First-principles data

r2SCAN predicts that Ba3Zr2O7 in I4/mmm has a calculated VBM–CBM gap of 3.70 eV.
mTASK gives an isolated sheet of YInSe3 in P3m1 (2 layers) a calculated VBM–CBM gap of 0.00 eV.
HSEsol+SOC gives a (001)-oriented surface of HfTiSi in P4/nmm (14.5 Å film) a calculated VBM–CBM gap of 0.00 eV.
HSE06 predicts that the (001) surface of BaMgAg in Pnma (9.0 Å film) has a calculated VBM–CBM gap of 0.00 eV.
r2SCAN predicts that a (001)-oriented surface of Cs2MgCl4 in I4/mmm (8.4 Å film) has a calculated VBM–CBM gap of 5.48 eV.
PBEsol predicts that a (010)-oriented surface of Cd2HgSeTe2 in Cm (9.0 Å film) has a calculated VBM–CBM gap of 1.09 eV.
DD-PBE0 gives Cs2H4AsPO8 in C2 a calculated VBM–CBM gap of 8.71 eV.
PBEsol predicts that the (110) surface of Sc2AsSb in P4/mmm (14.0 Å film) has a calculated VBM–CBM gap of 0.00 eV.